Simulation summary

tetragonal TaPt6Sn in P4/mmm, no. 123 by DFT (r2SCAN) => energy of formation -0.55 eV/atom
trigonal CGeSi4 in P3m1, no. 156 by PET-OMAD-S (machine-learned potential) => energy of formation 0.26 eV/atom
monoclinic SbSeCl in P21/m, no. 11 by DFT (LDA) => energy of formation -0.65 eV/atom
W2IrCu in I4/mmm by hybrid DFT (HSE06) (remark: doubtful: it includes the strain energy of another functional's geometry) => energy of formation 0.23 eV/atom
cubic MgHf3C4 in Pm-3m, no. 221 by DFT (r2SCAN) => energy of formation -0.51 eV/atom
tetragonal ZnScZr2 in P4mm, no. 99 by MACE-MPA-0 (machine-learned potential) => energy of formation -0.16 eV/atom
cubic HfAuCuIn in F-43m, no. 216 by DFT (r2SCAN) => energy of formation -0.30 eV/atom
trigonal CGe5Si2 in P3m1, no. 156 by hybrid DFT (HSE06) (remark: doubtful: it includes the strain energy of another functional's geometry) => energy of formation 0.35 eV/atom
tetragonal ordered Sc0.25Ga0.5Al0.25N in I-4, no. 82 by DFT (r2SCAN) => energy of formation -1.16 eV/atom
orthorhombic PdCd in Pnma, no. 62 by hybrid DFT (HSE06) => energy of formation -0.50 eV/atom
monoclinic MgWSe4 in P2/c, no. 13 by DFT (PBEsol) => energy of formation -0.42 eV/atom
monoclinic Sr2Sc3InO8 in Cm, no. 8 by DFT (PBEsol) => energy of formation -3.06 eV/atom
monoclinic ZrMoSe4 in C2/m, no. 12 by DFT (r2SCAN) (remark: doubtful: it includes the strain energy of another functional's geometry) => energy of formation -0.98 eV/atom
tetragonal TiNbSi in I4mm, no. 107 by DFT (PBEsol) => energy of formation -0.50 eV/atom
rhombohedral BaSrAsI in R3m, no. 160 by PET-OMat-S (machine-learned potential) => energy of formation -1.51 eV/atom
CaP in P-6m2 by WC (remark: doubtful: it includes the strain energy of another functional's geometry) => energy of formation -1.10 eV/atom